[MACE-MPA-0 (machine-learned potential)] monoclinic Au₂AgIn₃Sn₆ (Cm, #8): volume = 25.5 Å³/atom
[PET-OMAD-S (machine-learned potential)] triclinic Zn₄SiGe₃N₈ (P1, #1): volume = 11.6 Å³/atom